Q: What does HSE06 on r2SCAN geometries give for an O atom (bonded to 1 In, 1 Ga and 2 Zn; 3.20 Å from the defect) at an O vacancy (charge 0; the missing O was bonded to 1 In, 1 Ga and 2 Zn; nearest metals Zn at 2.1 Å, Ga at 2.2 Å, In at 2.3 Å, Zn at 2.4 Å and Zn at 3.0 Å) in amorphous InGaZnO4 of low density (4.75 g/cm³) (remark: such values missed their lab check; a learned potential made the glass)?
A: The C_Q(¹⁷O) is 3.80 MHz.

Q: What does LAK on r2SCAN geometries give for an H atom (neighbours Zn at 1.63 Å (which has 3 O), Zn at 1.72 Å (3 O); nearest O at 2.42 and 2.96 Å) at an O vacancy holding one H (charge +1; as H on metal; the missing O was bonded to 4 Zn; nearest metals Zn at 1.9 Å, Zn at 2.0 Å, Zn at 2.0 Å, Zn at 2.8 Å and Zn at 3.1 Å) in In-Zn-O in the amorphous phase (In:Zn at. ratio 1:5) (remark: such values missed their lab check, which had only other elements; a learned potential made the glass)?
A: The NQCC C_Q for ²H is 0.057 MHz and the quadrupolar asymmetry is 0.62.

Q: What does r2SCAN on HSE06 geometries give for nitrogen on the aluminum site in w-AlN (charge +1, spin 1/2, about Cs symmetry, nucleus: N with 1 N at 1.44 Å and 3 Al at 1.98 to 2.11 Å, 1.44 Å from the atom with the most spin) (remark: in a test radical the isotropic part was over 25% off the all-electron value)?
A: The a_iso(¹⁴N) is 2.69 MHz and the ¹⁴N dipolar HFCC A_dip (A∥ = A_iso + 2A_dip) is 4.03 MHz.

Task: estimate the HSE06+D3(BJ)//r2SCAN+rVV10 result for a single Cu atom adsorbed on the Cl-passivated Si(100)-2×1 surface with one Cl per dimer atom (remark: the same calculation in r2SCAN+rVV10 missed its lab check on metal adatoms; the adatom is metastable, as it's lower once it enters or rearranges the surface; may depend on the cell and k-mesh).
Answer: adsorption energy referenced to the isolated gas-phase atom (negative if bound) -1.792 eV

Task: estimate the LDA on r2SCAN geometries result for shear displacement of 1/2[1-10] across the (111) slip plane in CoSi2 [Fm-3m] (1.57 Å between the planes across the cut, both in-plane directions elongated by 2%) (remark: not checked against measurements).
Answer: unstable SFE with both in-plane and out-of-plane relaxation 1402 mJ/m²

Task: estimate the rev-vdW-DF2 result for the cleavage of adsorbed Si2Cl6 into 2 surface-bound SiCl3 fragments on the Si-terminated (210) facet of TiSi (unit cell with b < c < a) (remark: this method missed its lab check; DFT didn't follow the whole path).
Answer: activation energy from the adsorbed reactant 0.38 eV and ETS relative to the gas-phase reactant -0.61 eV

Q: What does DD-PBE0 on HSE06 geometries give for a vacancy of In in zinc-blende InP [F-43m] (charge -2, spin 1/2, about C3v symmetry, nucleus: In with 4 P at 2.53 to 2.60 Å, 6.37 Å from the atom with the most spin, mean of 3 alike) (remark: the isotropic part lacks core polarization)?
A: The indium-115 isotropic HFC constant is 27.6 MHz and the ¹¹⁵In dipolar hyperfine coupling T (A∥ = A_iso + 2T) is 3.58 MHz.

Q: What does scalar-relativistic r2SCAN give for an isolated Al⁰–Sc⁰ atom pair (lowest state found, referenced to the free atoms) (remark: not checked against measurements)?
A: The pair interaction energy at an interatomic distance of 0.45 Å is 858.6 eV, the pair interaction energy at an interatomic distance of 0.5 Å is 633.6 eV, the pair interaction energy at an interatomic distance of 0.6 Å is 372.6 eV, the pair interaction energy at an interatomic distance of 0.7 Å is 239.7 eV, the pair interaction energy at an interatomic distance of 0.8 Å is 164.5 eV and the pair interaction energy at an interatomic distance of 0.9 Å is 112.1 eV.

Task: estimate the HSE06 ΔSCF on r2SCAN geometries result for N on C's site next to O on C's site in C [Fd-3m] (charge +1, atom: O with 3 C at 1.51 to 1.52 Å, part of the defect) (remark: such values missed their lab check).
Answer: O 1s core-level binding energy shift relative to interstitial O in charge state 0 3.33 eV

Q: What does DFT-r2SCAN give for a vacancy on the gallium sublattice in CuAu-I ordered In0.5Ga0.5As [P-4m2] (net spin moment: 1 μB for charge -2, 0 μB for charge -3) (remark: one charge would lose its carrier to a band; from an extrapolated curve; such values missed their lab check)?
A: The reorganisation energy λ for q = -2, starting at the q = -3 equilibrium geometry is 0.08 eV and the Huang–Rhys factor in charge state -2, starting from the geometry of charge state -3 is 7.6.

Q: What does TASK give for an N vacancy near the interface of pseudomorphic Al0.25Ga0.75N on GaN(0001) (GaN (0001) Ga-face against Al0.25Ga0.75N, interface 1, 3.5 Å into Al0.25Ga0.75N, site bonded to 1 Al + 3 Ga) (remark: one site in one model; one charge is only metastable; the same calculation in HSE06 missed its lab check)?
A: The Et − Ev (+2/+1), GaN is -0.01 eV.

Q: What does PBE0-D3(BJ)//ωB97X-D3(BJ) give for the gas-phase dissociative ionization e⁻ + Zr(OMe)4(OH2) → Zr(OMe)3(OH2)⁺ + OCH3 + 2 e⁻ (remark: not checked against measurements)?
A: The thermochemical threshold at 0 K is 9.19 eV.

Q: What does DFT-r2SCAN give for the bcc Mo(110) / 7.1 N atoms per nm² / bcc W(110) junction (bottom-up, ≤ 0.3% lattice strain, aligned close-packed directions) (remark: an idealized interface)?
A: The Bader charge of interlayer N, averaged over atoms is -1.52 e, the smallest distance between an nitrogen atom and any molybdenum atom is 2.04 angstrom and the smallest distance between an nitrogen atom and any tungsten atom is 3.58 angstrom.

Task: estimate the r2SCAN + T-matrix and Boltzmann transport result for an arsenic atom occupying a gallium lattice site in monoclinic Ga2O3 (octahedral Ga site, neutral charge state, defect concentration 1 × 10²⁰ cm⁻³) (remark: this method missed its lab check; the longest shear waves are probably too slow).
Answer: mean phonon-defect scattering rate at 1 THz (mass perturbation only) 0.00045 ns⁻¹

Task: estimate the DFT-r2SCAN result for ZnO in the wurtzite structure (film orientation (0001), biaxial strain ε = +3%) (remark: not checked against measurements).
Answer: lattice constant a 3.333 angstrom and c-axis lattice constant 5.036 angstrom

Task: estimate the LAK on r2SCAN geometries result for an O atom (bonded to 1 In and 2 Ga; 3.20 Å from the defect) at an O vacancy (charge 0; the missing O was bonded to 1 In, 1 Ga and 2 Zn; nearest metals Zn at 1.8 Å, Ga at 2.1 Å, In at 2.5 Å, Zn at 2.6 Å and Zn at 2.9 Å) in amorphous In-Ga-Zn oxide (In:Ga:Zn = 1:1:2) (remark: such values missed their lab check; a learned potential made the glass).
Answer: C_Q(¹⁷O) 4.08 MHz